Computed values

Q: What does PET-OMat-S (machine-learned potential) give for the (100) surface plane of Pt7V (I4/mmm) (3.9 Å film)?
A: The surface energy is 1.95 J/m2.